Within PBEsol, tetragonal hafnium tantalum niobium carbide HfTaNbC<sub>3</sub> [I4mm] is found to have a density of states within about 0.2 eV of the Fermi level of 0.308 states/eV per atom, a shear modulus (Hill average) of 217.9 GPa, a Young's modulus (Hill average) of 527.5 GPa, an elastic constant C11 of 573.6 GPa, an elastic constant C12 of 215.0 GPa and an elastic constant C13 of 119.7 GPa.